Simulation summary

According to rev-vdW-DF2 on r2SCAN+rVV10 geometries, a single Cl atom on a pristine freestanding 1H-WSe2 monolayer (at the transition state for passing through) (remark: bonds of the sheet break open; new bonds form within the sheet) has a net spin magnetisation of 1 Bohr magnetons.
At the HSE06 level, a Si atom (bonded to 3 Si at 2.37 to 2.43 Å; 3.6 Å from the defect's centre; 9.3 Å into the Si from the other interface) at a Si vacancy (charge -2; 9.3 Å into the Si from the interface) in a stack of Si3N4-on-silicon system with (001) substrate orientation (remark: one small model of the interface) shows a ground-state Si partial charge from intrinsic atomic orbitals of -0.17 e.
According to HSE06, a Co_Mg center in MgO (net spin 2 μB at charge +1 and 3 μB at charge 0, in a metastable form at charge +1) (remark: a lower electronic state was found) has a donor level (+/0) above E_v of 1.40 eV and a donor ionization energy (+/0) of 5.14 eV.
According to r2SCAN+rVV10, the reaction O-AlEt2* + H2O → O-AlEt(OH)* + C2H6 (co-reactant's ligand exchange; following O-H* + AlEt3 → O-AlEt2* + C2H6; the grafted Al is bonded to one O and one OH of the surface) on hydroxylated m-HfO2(-111) slab carrying 2.3 terminal OH and 2.3 bridging OH groups per square nanometre (1.31 nm² cell) has a pre-reaction HOMO level of the slab relative to E_vac of -5.92 eV, a lowest unoccupied energy level of the starting slab with respect to vacuum of -2.15 eV and a Δμ_⊥ per cell (TS minus unreacted surface, positive toward vacuum) of 0.21 e Å.
According to r2SCAN with a full core hole, an O atom (neighbours Ga at 1.91 Å (which has 5 O), Zn at 1.97 Å (4 O), Zn at 2.01 Å (5 O), Zn at 2.06 Å (4 O)) in amorphous In-Ga-Zn-O (In:Ga:Zn = 2:1:2) (defect-free, quenched sample 5, 1 eV broadening, energy scale calibrated to ZnO's measured peak) (remark: such values missed their lab check; a learned potential made the glass) has a leading-edge position of the O K-edge XAS at σ_abs = 0.25 Mb of 532.59 eV, an absorption-weighted mean photon energy ⟨E⟩ at the O K edge from 528 to 548 eV of 538.89 eV, an O K-edge NEXAFS peak position (1st of 3) of 534.4 eV, an O K-edge absorption peak energy (2nd of 3 peaks) of 539.9 eV and an energy of the 3rd of 3 peaks in the O K-edge XAS spectrum of 544.2 eV.
At the optB88-vdW//rev-vdW-DF2 level, the reaction Ru(CH2CHCHCH2)(PhEt)* → Ru(CH2CHCHCH)(PhEt)* + H* on Ru(10-15) precovered with 5.9 CO per nm² (1.69 nm² cell, PhEt: ethylbenzene) (remark: the same calculation in rev-vdW-DF2 missed its lab check on clean surfaces' barriers) shows a TS energy shift, covered minus clean surface, gas-referenced of 0.37 eV.
According to a mean-field microkinetic model on rev-vdW-DF2 (worse than guessing on published processes), NbSi2-on-NbSi2(10-12) thermal ALD (Si termination, Nb(N(CH3)2)5 first, Si2Cl6 second, H2 third) (doses: 10 Pa for 2 s then 100 Pa for 10 s then 100 Pa for 10 s, with 5 s purges) (remark: this model missed its lab check; growth from the precursor alone may be false; the model has no sink for the precursor's carbon, so any that stays limits growth; some by-products' volatility is assumed; saturation is unsure, as dense layers rebuild the surface; no growth of NbSi2, with solid C favoured; that may be false, as this functional puts deposition too far uphill) has a net growth per cycle of niobium at a deposition temperature of 300 °C of 0.057 atoms/nm² and a net growth per cycle of silicon at a deposition temperature of 300 °C of 0.11 atoms/nm².
According to HSE06, interstitial C near the interface of Si4O5N2 on Si(001) (0.7 Å into the Si from interface 2, bonded to 1 H + 3 Si at charge +2, bonded to 3 Si at charge -2, Fermi level at the VBM of Si, against graphite) (remark: one site in one model; the defect moves or rebonds away from this site; not checked against measurements) has a formation energy of the +2 charge state of 1.72 eV and a formation energy of the +1 charge state of 1.88 eV.
According to r2SCAN with a full core hole, an O atom (neighbours Ga at 1.85 Å (which has 4 O), In at 2.19 Å (5 O), In at 2.20 Å (6 O), In at 2.39 Å (6 O); 2.52 Å from the defect) at an O vacancy (charge +2; the missing O was bonded to 3 In; nearest metals In at 1.8 Å, In at 2.1 Å, In at 2.5 Å, In at 3.3 Å and Ga at 3.3 Å) in amorphous indium gallium oxide with an atomic In:Ga ratio of 2:1 (remark: such values missed their lab check; a learned potential made the glass; includes a lasting rearrangement of the glass) has an O K-edge NEXAFS onset shift referenced to the same atom without the defect of 0.00 eV and an O K-edge NEXAFS centroid shift referenced to the same atom without the defect of -0.08 eV.
According to HSE06-D3(BJ)//r2SCAN+rVV10, the reaction O-H* + (O)2GaEt* → (O)3Ga* + C2H6 (later ligand exchange; following O-H* + GaEt3 → O-GaEt2* + C2H6 and then O-H* + O-GaEt2* → (O)2GaEt* + C2H6; the grafted Ga is bonded to two O and one OH of the surface) on hydroxylated α-Al2O3(0001) surface with 15.3 nm⁻² of bridging OH (1.37 nm² cell) has a position of the reacted slab's lowest empty electronic state relative to E_vac after release of any product gas of -0.73 eV.
At the r2SCAN+rVV10 level, the clean (110) surface of rutile-phase GeO2 following HCl adsorption to a coverage of 2.8 molecules/nm² (1.07 nm² cell) (remark: from a provisional projection; sensitive to the slab's thickness) shows a mean ICOHP per Cl-Ge bond, added Cl with 1 Ge neighbors of -5.62 eV and a ⟨ICOBI⟩(Cl–Ge), added Cl, CN_Ge = 1 of 0.70.
According to ωB97M-V/SMD//B3LYP-D4, the Ti–O scission reaction between HF and a water-solvated titanium silicate cluster (Ti(OSiH3)2(OH)-OSiH3) (3 further explicit waters, etchant at 1 mol/L, a path on which the metal first binds the new group) (remark: this method missed its lab check; includes the metal's uptake of water; the metal may hold too few waters; forms with a further bridge, which can be much lower, were left out) has a relative electronic energy of the pre-reactive complex (separated reactants set to zero) of -80.5 kJ mol⁻¹, an electronic energy of the first transition state (Ti–F bond formation with hydrogen transfer) with respect to the isolated reactants of -34.8 kJ mol⁻¹, an E_el(INT1, bond intact, new non-water group on the metal) − E_el(separated reactants) of -108.0 kJ mol⁻¹, an electronic energy of the second saddle point (H transfer) relative to the separated-reactant asymptote of -52.4 kJ mol⁻¹, an electronic energy of IM2 (uncleaved, with a new non-water group attached to the metal) relative to the sum of the isolated reactant energies of -87.0 kJ mol⁻¹ and a ΔE(TS3, Ti–O cleavage) relative to isolated reactants of -59.3 kJ mol⁻¹.
At the optB88-vdW//rev-vdW-DF2 level, the dissociation of adsorbed CHCCHCC into adsorbed CCCHCC and H on the Al/Ru-terminated RuAl(110) surface (remark: the same calculation in rev-vdW-DF2 missed its lab check) shows an E_a from the adsorbed reactant of 0.96 eV.
According to r2SCAN, an O atom (bonded to 3 In and 1 Zn; 3.58 Å from the defect) at interstitial H (charge +1; as a hydroxyl; nearest metals Zn at 2.4 Å, In at 2.6 Å, In at 2.7 Å, In at 2.8 Å and Zn at 2.8 Å) in amorphous In-Zn oxide (In:Zn = 5:1) (remark: such values missed their lab check; a learned potential made the glass) has a nuclear quadrupole coupling constant C_Q of ¹⁷O of 0.87 MHz and a quadrupolar asymmetry parameter η_Q of 0.53.
According to r2SCAN on r2SCAN+rVV10 geometries, a surface O atom (bonded to 3 La, and to Si of the adsorbate; 0.5 Å above the adsorbate-free surface's top heavy atom) beside reacted Si2H6 (split into SiH3 (on O) and SiH3 (on La)) on hexagonal La2O3 with a bare (0001) surface (coverage 0.83 per nm²) (remark: other products may be lower; a little less sure, as it converged slowly) has a Bader charge of O with the core hole (hole charge included) of -0.92 e.
At the HSE06 level, an O vacancy (charge +1; the missing O was bonded to 3 Ga; nearest metals Ga at 1.6 Å, Ga at 1.8 Å, Ga at 2.1 Å, In at 3.1 Å and Ga at 3.6 Å) in amorphous indium gallium oxide with an atomic In:Ga ratio of 1:2 (remark: not checked against measurements; a learned potential made the glass; it may ionize in a larger cell) shows an energy above the average of the two neighbouring charge states (positive values indicate a form that is never stable) of 1.75 eV.
According to HSE06 ΔSCF on r2SCAN+rVV10 geometries, a C atom (bonded to H and 2 C, and to Al of the surface; one of 2 alike) of adsorbed RuCp2 (with a ligand detached from its metal) on bare AlN (10-10) substrate (coverage 1.08 per nm²) (remark: not checked against measurements; partly dissociated, with a bond stretched by over 18%) has a core-level C 1s binding-energy shift (relative to C bonded to H, 2 C and Ru in gaseous RuCp2) of -0.70 eV.
According to B3LYP-D4/C-PCM, the second transition state in the aqueous cleavage of the Si-O bond of Si(OH)F2-OH by HF2⁻ with NH4⁺ (3 further explicit waters, etchant at 1 mol/L, its parts already together, associative path; at this point: H transfer) has a silicon–oxygen separation along the bond to the leaving group of 1.704 Å and a magnitude of the imaginary vibrational frequency of 417 1/cm.
According to transition-state theory on r2SCAN+rVV10, one triplet O2 molecule in GeS2 in the amorphous state (at one cell's bottleneck, centred 2.62 Å from the nearest atom of the undisturbed glass, closest contact O to S 2.84 Å) (remark: not checked against measurements; a learned potential made the glass; the search can miss sites where the gas takes an electron or reacts; the top is approximate, as no saddle converged; uncertain by an order of magnitude or more; a real film may be far more permeable) has a log10 of that cell's dilute-gas permeability in mol/(m s Pa) at 25 °C of -19.6, a log10 of that cell's dilute-gas permeability in mol/(m s Pa) at 200 °C of -17.8 and a log10 of that cell's dilute-gas permeability in mol/(m s Pa) at 400 °C of -16.8.
At the r2SCAN+rVV10 level, a surface Ge atom (bonded to 3 Ge, and to N of the adsorbate; 0.5 Å below the adsorbate-free surface's top heavy atom; one of 2 alike) beside intact adsorbed Sn(NMe2)4 on adsorbate-free Ge(100) with buckled Ge-Ge dimers in a p(2×2) arrangement (coverage 0.78 per nm²) (remark: at best metastable, as a reacted form is lower) shows a minimum bond distance r_min(Ge–Ge) of 2.47 Å, a length of the longest germanium–germanium bond of 2.54 Å and a substrate–adsorbate bond distance d(Ge–N) of 2.05 Å.
At the DD-PBE0 level, interstitial H in non-crystalline Sn-Zn oxide of metal ratio Sn:Zn = 1:2 (154-atom sample no. 5, Fermi level at the conduction band minimum, against ½H2) (remark: a learned potential made the glass; not checked against measurements) shows a site-minimum formation energy, charge +1 of -0.67 eV and a formation energy of the charge -1 defect at its most stable site, with only hydrides counted in the -1 state of 0.09 eV.
At the PBEsol level, the band of the antisymmetric Si-C stretch of CH3 bonded to Mo and Si (one mode per cell) at the reacting site after the step SiMe3(NMe2) → SiMe3* + NMe2* on clean (110) surface of molybdenum (1.1 nm² cell) (remark: such values missed their lab check in r2SCAN+rVV10; the product may have lower forms) shows a harmonic wavenumber of 630 1/cm.
According to optB88-vdW//rev-vdW-DF2, the reaction C2H2* → 2 CH* on Al/Cu-terminated θ-CuAl2(101) (remark: the same calculation in rev-vdW-DF2 missed its lab check; the saddle has no imaginary mode on a rigid slab) has an E_a from the adsorbed reactant of 1.63 eV and an E_TS relative to the gas-phase reactant of -0.40 eV.
According to DD-r2SCAN, a Sb_In center in InP (net spin 0 μB at charge +2 and 1 μB at charge +1) (remark: such values missed their lab check) has a vertical emission energy for radiative capture of an electron by the defect in charge state +2 of 0.37 eV, a vertical photoionization energy for electron emission from charge state +1 of 0.93 eV, a vertical emission energy for radiative capture of a hole by the defect in charge state +1 of 0.55 eV and a vertical optical ionization energy, hole to the valence band, initial charge state +2 of 1.11 eV.